Calculated properties

r²SCAN+rVV10 gives AuRb₂SbS₄ (Pbcm, #57) a hole mass (along c) of 0.31 m_e, a hole mass (along b) of 9.3 m_e and a hole mass (along a) of 16 m_e.